Simulation summary

| Crystal | Space group | Functional | Volume [Å³/atom] |
|---|---|---|---|
| Cu$_3$MnTe$_4$ | P$\bar{4}$3m | DFT (r2SCAN) | 25 |
| Cs$_2$Rb$_7$I$_9$ | Fmmm | DFT (PBE) | 85 |